DFT results

Q: What does optB88-vdW//rev-vdW-DF2 give for the elementary step AlHF* + * → AlF* + H* on NiAl(100) with Al termination (remark: this method puts whole depositions too far uphill)?
A: The energy of reaction with all species adsorbed separately is -0.32 eV.

Task: estimate the r2SCAN+rVV10//rev-vdW-DF2 result for the reaction Ir(EtCp)(cod)* + H* → Ir(cod)* + EtCpH* on Ir(211) (EtCpH: 1-ethylcyclopentadiene, cod: 1,5-cyclooctadiene) (remark: this method puts whole depositions too far uphill; an adsorbate's ring lies on the surface, and has nearly left its metal).
Answer: energy of reaction with all species adsorbed separately -1.30 eV

Q: What does rev-vdW-DF2 give for the reaction Pt(CH3)3(Cp)* → Pt(CH3)2(Cp)* + CH3* on Pt(111) (remark: this method puts whole depositions too far uphill; an adsorbate's ring lies on the surface, and has nearly left its metal)?
A: The energy of reaction with all species adsorbed separately is -2.21 eV.

Q: What does HSE06-D3(BJ)//r2SCAN+rVV10 give for the etch step F2(g) → 2 F (together on a further Si), with the surface's Si-Si and Si-H parted, and Si-H formed (the first reaction of F2 near the Si-Si dimer bond of (*Si)2(*SiH)SiF) on mono-H-terminated Si(100)-(2×1) (one H bonded to each dimer atom) (A = 1.18 nm² per surface cell) (remark: not checked against measurements; other bonds change too)?
A: The reaction energy relative to the separated reactants is -7.29 eV.

Q: What does PBE0-D3(BJ) on r2SCAN+rVV10 geometries give for the reaction Ti-O + NH3 → Ti-NH2 + H-O of one molecule with one Ti-O bond in amorphous TiSi2O6 (lowest found in a search over such bonds) (remark: the same calculation in r2SCAN+rVV10 missed its lab check on reaction energies; a learned potential made the glass; the search is unsure in glasses with a metal)?
A: The ΔE_rxn (vs. free molecule + empty glass, negative = favourable) is -1.09 eV.

Q: What does r2SCAN+rVV10 give for the reaction O-H* + WF6 → O-WF5* + HF (first ligand exchange) on chlorinated α-Al2O3(0001) with 5.1 terminal Cl and 5.1 bridging OH per nm² (lateral cell size 1.37 nm²) (remark: not checked against measurements; other bonds change too)?
A: The energy of reaction ΔEr (reactants and products both separated) is 2.00 eV, the reaction energy ΔEr before product desorption, referenced to the separated reactants is 1.51 eV and the desorption energy E_des of the gaseous product is 0.49 eV.

Q: What does RPBE//rev-vdW-DF2 give for H elimination from adsorbed SiH3Cl to adsorbed SiH2Cl on Si-terminated PtSi(011) (lattice axes b < a < c) carrying 5.1 F/nm² (lateral cell area: 1.58 nm²) (remark: not checked against measurements; the surface itself rearranges; the layer rearranges into a higher form than its reference, and a lower one may exist; the products may have a lower form, or attract)?
A: The energy of reaction with all species adsorbed separately is 0.91 eV.

Q: What does r2SCAN+rVV10 give for the reaction CH3* + H* → CH4(g) (recombinative desorption) at facing atoms of two dimer rows (Si-CH3 and Ge-H) on 2×1-reconstructed Si(001) with all other surface sites terminated by H (lateral cell size 2.36 nm²) (remark: not checked against measurements)?
A: The E(separated products) − E(initial state) is 1.84 eV, the reaction energy with the products still adsorbed is 1.70 eV and the desorption energy E_des of the gaseous product is 0.14 eV.

Q: What does rev-vdW-DF2 give for conversion of the ring species cyclo[C(CF3)CHC(CF3)OSiHO]* to cyclo[C(CF3)CHC(CF3)OSiO]* with release of H* onto Cu(111) (remark: not checked against measurements)?
A: The energy of reaction with all species adsorbed separately is 0.27 eV.

Q: What does HSE06-D3(BJ)//r2SCAN+rVV10 with a ωB97M-V cluster correction give for the etch step (*C)2(*CH)CH + NF2(g) → (*C)2(*CH)C• + NHF2(g) (NF2• taking H) on diamond(100)-(2×1) with each dimer atom capped by one H (1.01 nm² slab model) (remark: not checked against measurements; the product is barely a minimum)?
A: The reaction energy before product desorption (relative to isolated reactants) is 0.99 eV and the desorption energy of the gas-phase product is 0.35 eV.

Q: What does HSE06-D3(BJ)//r2SCAN+rVV10 give for the ligand transfer O* + CCl4 → O-CCl3* + Cl*, which hands Cl to a top Y atom (originally bonded to 5 O) on clean bixbyite Y2O3(111) (A = 1.94 nm² per surface cell) (remark: not checked against measurements; the ligand ends on another atom)?
A: The reaction energy relative to the separated reactants is -4.39 eV.

Task: estimate the optB88-vdW//rev-vdW-DF2 result for the reaction Cu(iPr-amd)* → Cu(CH3CH(CH3)NC(CH2)NCH(CH3)CH3)* + H* on Al/Cu-terminated η2-CuAl(001) (axes b < c < a) (iPr-amd: N,N'-diisopropylacetamidinate) (remark: this method puts whole depositions too far uphill).
Answer: energy of reaction with all species adsorbed separately 0.04 eV

Task: estimate the r2SCAN+rVV10//rev-vdW-DF2 result for CH3OH* dissociation to CH3* + OH* on Ni2Al3(10-11)-Al (remark: not checked against measurements).
Answer: energy of reaction with all species adsorbed separately -2.39 eV

Task: estimate the optB88-vdW//rev-vdW-DF2 result for the reaction cyclo[CCCCHCHCH]* → CCHCHCHCC* on Si/Ti-terminated C54-TiSi2(131) (axes a < b < c) (remark: not checked against measurements).
Answer: energy of reaction with all species adsorbed separately -0.13 eV

Q: What does rev-vdW-DF2 give for Al(CH3)F(ads) → AlF(ads) + CH3(ads) on Rh(100) (remark: this method puts whole depositions too far uphill)?
A: The energy of reaction with all species adsorbed separately is -0.63 eV.

Q: What does r2SCAN+rVV10 give for the reaction CH3* + H* → CH4(g) (recombinative desorption) at two bonded surface atoms (Ga-CH3 and P-H) on otherwise clean GaP(110) (1.25 nm² cell) (remark: not checked against measurements)?
A: The E(separated products) − E(initial state) is 0.17 eV, the reaction energy with the products still adsorbed is -0.02 eV and the desorption energy E_des of the gaseous product is 0.19 eV.

Q: What does r2SCAN on r2SCAN+rVV10 geometries give for the reaction Si-O + H2 → Si-H + H-O of one molecule with one Si-O bond in x = 1.5 composition of a-SiOₓ modeled by Si44O66 (one site chosen for a low TS energy: bond length 1.66 Å, Si under attack bound to 2 O and 2 Si, departing O bound to 2 Si, ∠Si–O–Si = 147°) (remark: the same calculation in r2SCAN+rVV10 missed its lab check on reaction energies; the glass is a bond-switching model)?
A: The ΔE_rxn (vs. free molecule + empty glass, negative = favourable) is 1.09 eV.

Task: estimate the rev-vdW-DF2//r2SCAN+rVV10 result for the etch step COF2(g) → COF (on 1 Al and 1 N) + F (on 1 Al), with the surface's Al-N formed, and Al-N parted (COF2 breaking its C-F bond) on bare (10-10) surface of AlN (0.93 nm² slab model) (remark: not checked against measurements; crowded by its periodic images).
Answer: product energy relative to the separated reactants -4.84 eV

Q: What does rev-vdW-DF2 on r2SCAN+rVV10 geometries give for the reaction Si-O + HCl → Si-Cl + H-O of one molecule with one Si-O bond in amorphous Al2SiO5 (mean over 3 typical bonds) (remark: the same calculation in r2SCAN+rVV10 missed its lab check on reaction energies; a learned potential made the glass; the search is unsure in glasses with a metal; many such bonds gave no path; at some sites it includes a lasting rearrangement of the glass)?
A: The ΔE_rxn (vs. free molecule + empty glass, negative = favourable) is 1.60 eV.

Task: estimate the r2SCAN+rVV10//rev-vdW-DF2 result for the conversion of adsorbed N2H4 to adsorbed NH2NH plus adsorbed hydrogen on Ru(0001) covered beforehand by 1.3 hfac per nm² (1.59 nm² cell, hfac: hexafluoroacetylacetonate) (remark: not checked against measurements).
Answer: energy of reaction with all species adsorbed separately -0.47 eV

Q: What does optB88-vdW//rev-vdW-DF2 give for the step CHCHCHC* → CHCHC* + CH* on the θ phase of CuAl2, (101) facet, Al/Cu-terminated (remark: not checked against measurements)?
A: The energy of reaction with all species adsorbed separately is 0.32 eV.

Task: estimate the rev-vdW-DF2//r2SCAN+rVV10 result for the reaction O-H* + TaCl5 → O-TaCl4* + HCl (first ligand exchange) on hydroxyl-terminated hexagonal La2O3(0001) with a surface OH density of 10.0 nm⁻² (lateral cell area of 1.20 nm²) (remark: not checked against measurements).
Answer: E_rxn (separated products vs. separated reactants) -1.98 eV, energy of the adsorbed products relative to the separated reactants, before desorption -2.28 eV and E_des of the gaseous product 0.30 eV

Task: estimate the r2SCAN+rVV10 result for the etch step (*Ge)GeF3 + HF(g) + HF(g) → *GeH + GeF4(g) + HF(g) (HF breaking the last Ge-Ge back bond, with a second HF as the proton's relay; once the site has reacted with 2 HF) on H-terminated Ge(111) (one H per surface Ge atom) (1.25 nm² slab model) (remark: not checked against measurements; may include the relief of strain in an etched pit; other bonds change too).
Answer: reaction energy before product desorption (relative to isolated reactants) 0.81 eV

Q: What does rev-vdW-DF2 give for the reaction Hf(MeCp)2(NH)* → Hf(MeCp)2* + NH* on Hf/N-terminated HfN(100) (remark: this method puts whole depositions too far uphill; an adsorbate's ring lies on the surface, and has nearly left its metal)?
A: The energy of reaction with all species adsorbed separately is 1.71 eV.